Simulation summary

According to DFT (PBEsol), M'-TaYO4 in #13 (+2% strain along the [001] axis, no transverse cell relaxation) has an average nearest-neighbour interatomic distance of 1.987 angstrom, a distance from yttrium to the closest atom in its first coordination shell of 2.302 angstrom and a first-shell Y bond distance (max.) of 2.508 angstrom.